1. Hf₂In₅Lu in Cmmm: OFR2 (remark: doubtful: it includes the strain energy of another functional's geometry) ΔH_mix relative to Lu₃In₅ (Cmmm) and Hf₃In₅ (Cmmm) 61.37 meV/atom